When Mg3Au2Ga [Immm] is calculated with r²SCAN, the mean Bader charge on magnesium atoms is 1.58 e, the mean Bader charge on gold atoms is -2.13 e and the mean Bader charge on gallium atoms is -0.47 e.

We ran r²SCAN on tetragonal U3Si [I4/mcm, tetragonal] and found that its mean Bader charge on uranium atoms is 0.34 e and its mean Bader charge on silicon atoms is -1.02 e.